Calculated properties

| Formula | Space group | Functional | Result |
|---|---|---|---|
| Ag2Mg2AsO6 | C2/m | r²SCAN | ΔH_f -1.56 eV/atom |
| TaVFe | No. 74 | r²SCAN | logarithmic volume derivative of the magnetic moment 3.14; hydrostatic bulk modulus 197 GPa |
| Rh₃Sn | No. 139 | r²SCAN | Curie temp. 167 K; magnetic transition temperature (MFA) 202 K; paramagnetic Curie temperature θ_p 202 K; energy span of the magnon dispersion 153 meV |
| Ba4Bi3CuO12 | I4/mmm | r2SCAN+U | local magnetic moment on Cu 0.51 μB |
| CsH₂ | No. 12 | r²SCAN | calculated E_g (direct) 2.97 eV |
| V₄BC₂ | No. 63 | r²SCAN | V 3d electron count per atom (filled states) 3.8; band center ε_3d − E_F of occupied V states -2.79 eV; B 2p electron count per atom (filled states) 2.7; band center ε_2p − E_F of occupied B states -3.18 eV; C 2p electron count per atom (filled states) 3.3; band center ε_2p − E_F of occupied C states -4.55 eV |
| Li₈CeSe₆ | No. 148 | r²SCAN | Ce 5d electron count per atom (filled states) 2.2; Ce 4f electron count per atom (filled states) 1.0; band center ε_4f − E_VBM of occupied Ce states -0.55 eV; Se 4p electron count per atom (filled states) 5.1; band center ε_4p − E_VBM of occupied Se states -1.23 eV |
| Nb₂TeSe₃ | No. 187 | r2SCAN+rVV10 | net magnetization 0.14 T; degree of spin polarisation at the Fermi energy -39 % |